| Crystal | Space group | Case | Theory | Peak p-type ZT at 600 K with the lattice thermal conductivity scaled from 300 K |
|---|---|---|---|---|
| tetragonal CdBeTe2 | I-42d | - | derived from AMSET without the carriers' screening of phonons (r2SCAN's bands fitted to HSE06's, with spin-orbit coupling), and from the phonons' Boltzmann equation (r2SCAN) | 0.215 |
| tetragonal Ga4GeSb2Te | I-42m | - | derived from AMSET without the carriers' screening of phonons (r2SCAN's bands fitted to HSE06's, with spin-orbit coupling), and from the phonons' Boltzmann equation (r2SCAN+rVV10) | 0.295 |
| Mg4Te3Se | P-4m2 | - | derived from AMSET without the carriers' screening of phonons (r2SCAN's bands fitted to HSE06's, with spin-orbit coupling), and from the phonons' Boltzmann equation (r2SCAN+rVV10) | 0.081 |
| chalcopyrite silver selenogallate | I-42d | - | derived from AMSET without the carriers' screening of phonons (r2SCAN's bands fitted to HSE06's, with spin-orbit coupling), and from the phonons' Boltzmann equation (r2SCAN+rVV10) | 0.79 |
| tetragonal SrZnPF | P4/nmm | - | derived from AMSET without the carriers' screening of phonons (r2SCAN's bands fitted to HSE06's, with spin-orbit coupling), and from the phonons' Boltzmann equation (r2SCAN) | 0.283 |
| epsilon-indium(II) selenide | - | - | derived from AMSET without the carriers' screening of phonons (r2SCAN's bands fitted to HSE06's, with spin-orbit coupling), and from the phonons' Boltzmann equation (r2SCAN+rVV10) | 0.114 |
| chalcopyrite AgGaS2 | I-42d | - | derived from AMSET without the carriers' screening of phonons (r2SCAN's bands fitted to HSE06's, with spin-orbit coupling), and from the phonons' Boltzmann equation (r2SCAN) | 0.72 |
| HgCd4Te5 | R3m | - | derived from AMSET without the carriers' screening of phonons (r2SCAN's bands fitted to HSE06's, with spin-orbit coupling), and from the phonons' Boltzmann equation (r2SCAN+rVV10) | 0.427 |
| orthorhombic CuGaTeS | I212121 | temperature: 300 | derived from AMSET without the carriers' screening of phonons (r2SCAN's bands fitted to HSE06's, with spin-orbit coupling), and from the phonons' Boltzmann equation (r2SCAN+rVV10) | 0.316 |
| tetragonal Al2SbP | I-42d | - | derived from AMSET without the carriers' screening of phonons (r2SCAN's bands fitted to HSE06's, with spin-orbit coupling), and from the phonons' Boltzmann equation (r2SCAN+rVV10) | 0.113 |